Computed values

| crystal | space group | functional | result |
|---|---|---|---|
| CaMgNi | P-62m | r²SCAN | resistivity times mean free path along worst axis 19.6 ×10⁻¹⁶ Ω m² |
| Sc4ZnSnO | Cmcm | r²SCAN | resistivity times mean free path along worst axis 66.7 ×10⁻¹⁶ Ω m² |
| NbS6Se2V3 | Pmm2 | r2SCAN+rVV10 | resistivity times mean free path along worst axis 416 ×10⁻¹⁶ Ω m²; spin polarisation of current 12 % |
| NbNiZn | P-62m | r²SCAN | resistivity times mean free path along worst axis 52.4 ×10⁻¹⁶ Ω m² |
| SrNi2Ge2 | P4/nmm | r²SCAN | resistivity times mean free path along worst axis 32.2 ×10⁻¹⁶ Ω m² |
| Ni2Pt | Pnma | r²SCAN | resistivity times mean free path along worst axis 13.4 ×10⁻¹⁶ Ω m²; spin polarisation of current 39 % |
| MgMnPt2 | P4/mmm | r²SCAN | resistivity times mean free path along worst axis 18.8 ×10⁻¹⁶ Ω m² |
| Sc2PdSe | Cmcm | r²SCAN | resistivity times mean free path along worst axis 39.3 ×10⁻¹⁶ Ω m² |
| Si4W3Zr2 | Pnma | r²SCAN | resistivity times mean free path along worst axis 40.2 ×10⁻¹⁶ Ω m² |
| Ba4Au3Ge | Pmm2 | r²SCAN | resistivity times mean free path along worst axis 85.6 ×10⁻¹⁶ Ω m² |
| IrRh2W | Amm2 | r²SCAN | resistivity times mean free path along worst axis 12.3 ×10⁻¹⁶ Ω m² |
| AsN2Np2 | P-3m1 | r²SCAN | resistivity times mean free path along worst axis 40.9 ×10⁻¹⁶ Ω m²; spin polarisation of current 100 % |
| Ru3TiZr2 | P4/mmm | r²SCAN | resistivity times mean free path along worst axis 18.0 ×10⁻¹⁶ Ω m² |
| Ga7Ir2Sc | I4/mmm | r²SCAN | resistivity times mean free path along worst axis 15.0 ×10⁻¹⁶ Ω m² |
| Mn5Rh6Sb | Immm | r²SCAN | resistivity times mean free path along worst axis 20.5 ×10⁻¹⁶ Ω m²; spin polarisation of current 39 % |
| MnS3Y | Pnma | r²SCAN | resistivity times mean free path along worst axis 396 ×10⁻¹⁶ Ω m²; spin polarisation of current 100 % |
| Mg2Ir3Si | Cmmm | r²SCAN | resistivity times mean free path along worst axis 17.8 ×10⁻¹⁶ Ω m² |
| Au13Al2 | P-1 | r²SCAN | resistivity times mean free path along worst axis 13.4 ×10⁻¹⁶ Ω m² |
| Pd5SeSn | P4/mmm | r²SCAN | resistivity times mean free path along worst axis 12.6 ×10⁻¹⁶ Ω m² |
| HfN2Ti | P63/mmc | r²SCAN | resistivity times mean free path along worst axis 248 ×10⁻¹⁶ Ω m² |
| Eu2PdAuIn4 | Amm2 | r²SCAN | resistivity times mean free path along worst axis 21.4 ×10⁻¹⁶ Ω m²; spin polarisation of current -23 % |
| O4TaZr | P21/c | r²SCAN | resistivity times mean free path along worst axis 20.9 ×10⁻¹⁶ Ω m²; spin polarisation of current 32 % |
| NiRh3Pt12 | P4/mmm | r²SCAN | resistivity times mean free path along worst axis 8.23 ×10⁻¹⁶ Ω m²; spin polarisation of current -3 % |
| Ca2Pd3ZnSi4 | P-4m2 | r²SCAN | resistivity times mean free path along worst axis 21.2 ×10⁻¹⁶ Ω m² |
| Sr3TiTaO7 | Imm2 | r2SCAN+U | resistivity times mean free path along worst axis 845 ×10⁻¹⁶ Ω m²; spin polarisation of current 35 % |
| AuPdY2 | P4/mmm | r²SCAN | resistivity times mean free path along worst axis 10.1 ×10⁻¹⁶ Ω m² |
| Zr4Ta3 | P6/mmm | r²SCAN | resistivity times mean free path along worst axis 12.9 ×10⁻¹⁶ Ω m² |
| Ga4In | I4/mmm | r²SCAN | resistivity times mean free path along worst axis 16.9 ×10⁻¹⁶ Ω m² |
| AgIn3Zr12 | P4/mmm | r²SCAN | resistivity times mean free path along worst axis 18.0 ×10⁻¹⁶ Ω m² |
| AlGa4RhY | P4/mmm | r²SCAN | resistivity times mean free path along worst axis 23.1 ×10⁻¹⁶ Ω m² |
| AsBa4ClI2 | P2/m | r2SCAN+rVV10 | resistivity times mean free path along worst axis 36.4 ×10⁻¹⁶ Ω m² |
| La4Mg3Ga | P4/mmm | r²SCAN | resistivity times mean free path along worst axis 37.4 ×10⁻¹⁶ Ω m² |